1. ScSeTe in P1, #1: AM05 (remark: doubtful: it includes the strain energy of another functional's geometry) energy relative to the composition-weighted average of ScTe2 and ScSe2 in their Immm forms 24.40 meV/atom